First-principles data

| compound | symmetry | system | theory | result |
|---|---|---|---|---|
| FeB-type ZrGe | - | at a pressure of 2 GPa | DFT (r2SCAN) | longest Ge–X distance (X = first-shell neighbor) 3.032 Å; volume change -1.455 % |
| Sn3Nb2Ge | No. 43 | uniaxial [001] strain of +1.2% | DFT (r2SCAN) | longest Ge–X distance (X = first-shell neighbor) 2.875 Å; mean lateral strain ε_lat -0.410 % |
| Lu3ScGe4 | Cm | +1% biaxial strain in the (010) plane | DFT (r2SCAN) | longest Ge–X distance (X = first-shell neighbor) 3.181 Å; lattice strain perpendicular to the (010) planes -0.560 % |
| AlPtLaGe | No. 63 | uniaxial [010] strain of +1% | DFT (r2SCAN) | longest Ge–X distance (X = first-shell neighbor) 2.572 Å; mean lateral strain ε_lat -0.387 % |
| Hg3GeO4 | No. 1 | - | r²SCAN+D3(BJ) | longest Ge–X distance (X = first-shell neighbor) 1.781 Å |
| VTiTaGe3 | Imm2 | at 15 GPa | DFT (r2SCAN) | longest Ge–X distance (X = first-shell neighbor) 2.558 Å; volume change -8.660 % |
| SnGe2SiO8 | No. 65 | uniaxial [010] strain of +0.8% | DFT (r2SCAN) | longest Ge–X distance (X = first-shell neighbor) 1.912 Å; mean lateral strain ε_lat -0.079 % |
| Ba3Ge4 | Immm | at 4.5 GPa | DFT (r2SCAN) | longest Ge–X distance (X = first-shell neighbor) 2.508 Å; volume change -9.203 % |
| Cu2Ag2EuBaGe4 | No. 21 | uniaxial [001] strain of -1% | DFT (PBEsol) | longest Ge–X distance (X = first-shell neighbor) 2.576 Å; mean lateral strain ε_lat 0.325 % |
| orthorhombic ZnGeN2 | No. 33 | uniaxial [001] strain of -1% | DFT (r2SCAN) | longest Ge–X distance (X = first-shell neighbor) 1.867 Å; mean lateral strain ε_lat 0.202 % |
| Si5Ge4Sn | Imm2 | at 2 GPa | hybrid DFT (HSE06) | longest Ge–X distance (X = first-shell neighbor) 2.559 Å; volume change -2.329 % |
| Ge6Se5Te | C2/m | -1% biaxial strain in the (010) plane | DFT (r2SCAN) | longest Ge–X distance (X = first-shell neighbor) 3.177 Å |
| Sn2Ge3Se5 | No. 71 | -1.5% biaxial strain parallel to (001) | DFT (r2SCAN) | longest Ge–X distance (X = first-shell neighbor) 2.855 Å; lattice strain perpendicular to the (001) planes 0.931 % |
| Ti3ZrGe2 | No. 42 | uniaxial [100] strain of +0.8% | DFT (r2SCAN) | longest Ge–X distance (X = first-shell neighbor) 2.763 Å; mean lateral strain ε_lat -0.192 % |
| SnBa4Ge3O12 | No. 1 | +2% biaxial strain parallel to (001) | hybrid DFT (HSE06) | longest Ge–X distance (X = first-shell neighbor) 1.819 Å; lattice strain perpendicular to the (001) planes -1.529 % |
| SnLi8GeO8 | No. 38 | - | DFT (r2SCAN) | longest Ge–X distance (X = first-shell neighbor) 1.783 Å |